DFT results

(001)Si/SiO2 structure (model no. 2), Si atom (bonded to 4 Si at 2.33 to 2.35 Å; 3.1 Å from the defect's centre; 6.5 Å into the Si from the interface) at interstitial H (charge +1; 7.3 Å into the Si from the interface) in a stack by r2SCAN ΔSCF on HSE06 geometries (remark: atoms' shifts narrowly missed their lab check; one small model of the interface; the frozen core made Si's shifts 12% too large in test molecules) -> ΔE_B(Si 2p) relative to the same atom in the defect-free system 0.43 eV